Crystal  System  Method  Remark  Core-level Mg 2p3/2 binding-energy shift (relative to Mg bonded to 10 C in gaseous MgCp2) [eV]  Initial-state part of the Mg 2p3/2 shift (relative to Mg bonded to 10 C in gaseous MgCp2) [eV]  Final-state (screening) part of the Mg 2p3/2 shift (relative to Mg bonded to 10 C in gaseous MgCp2) [eV]
hydroxyl-covered (0001) face of alpha-Al2O3 bearing 15.3 bridged OH groups per square nanometre  Mg atom (bonded to 3 O of the surface) of the adsorbed product of the step O-H* + O-Mg(C5H5)* → (O)2Mg* + CpH (earlier: MgCp2 binds at O-H and loses Cp as CpH), adsorbate coverage of 0.73 per nm²  r2SCAN ΔSCF on r2SCAN+rVV10 geometries  not checked against measurements; the product may have lower forms  -2.70  -2.36  -0.34